{"formula": "CuKTe", "sg": "P63/mmc, no. 194", "xc": "r2SCAN+rVV10", "electron effective mass m* [m₀]": 0.16}